{"formula": "Rb3Tl3Bi2", "sg": "Cmcm", "case": "(011) surface", "xc": "DFT (r2SCAN)", "valence band maximum below the vacuum level [eV]": 3.37}
{"formula": "AsSe₂", "sg": "P2₁, no. 4", "xc": "DD-RSH-CAM with spin-orbit coupling", "theoretical E_gap [eV]": 1.38}
{"formula": "ordered Hf₀.₂₅Ti₀.₇₅C", "sg": "Pm3̄m, no. 221", "xc": "DFT (r2SCAN)", "D_calc [g/cc]": 7.12, "ΔE vs. competing phases [meV per atom]": 54, "atomization energy per atom [eV atom⁻¹]": 7.31, "electronic DOS g(E_F) [per eV per atom]": 0.11}
{"formula": "alpha-AlF₃", "sg": "R3̄c, no. 167", "xc": "hybrid DFT (HSE06)", "theoretical E_gap [eV]": 10.52, "observed": "band gap 11.0 eV (approximate value)"}
{"formula": "K₃GaP₂", "sg": "Ibam, no. 72", "xc": "ensemble Monte Carlo (on r2SCAN's valleys corrected by HSE06)", "mean electron velocity over the first 50 nm of travel (E = 100 kV/cm) [10⁷ cm/s]": 1.83, "electron v_d (100 kV/cm) [10⁷ cm/s]": 1.00}
{"formula": "MgPd₂Sn₂", "sg": "Pmmn, no. 59", "xc": "r2SCAN, from the optical spectrum", "Drude plasma frequency [eV]": 5.47}
{"formula": "(3 0 1̄) Sr₃Ge₂N₂ surface", "sg": "P2₁/m, no. 11", "xc": "DFT (r2SCAN)", "WF [eV]": 2.89}
{"formula": "CuIn₃Sb₂Te₂", "sg": "P4̄m2, no. 115", "xc": "HSE06+D3", "mean atomic volume [Å³ per atom]": 31.2}
{"formula": "Li2Ga7", "sg": "Cm", "xc": "DFT (r2SCAN)", "mean atomic volume [Å³ per atom]": 18.9}
{"formula": "Cu₅Zn₂Ge", "sg": "I4/mmm, no. 139", "xc": "isotropic Eliashberg theory in r2SCAN", "T_c obtained from the isotropic Eliashberg equations with the r²SCAN functional [K]": 0.0}
{"formula": "(112̄0) MgTi₄Co₅ surface", "sg": "R3̄m, no. 166", "xc": "DFT (r2SCAN)", "surface energy [J/m2]": 2.27}
{"formula": "MgHg₂Te₃", "sg": "Cc, no. 9", "xc": "r2SCAN+rVV10", "ΔH_f [eV atom⁻¹]": -0.44}